According to HSE06@PBE, the (001) surface of rutile ZnF2 [P42/mnm] (6.3 Å film) has an electron affinity of 4.09 eV.

At the LDA level, a sheet of Ge2SSe [P21/m] (3 layers) shows an electron affinity of 3.90 eV.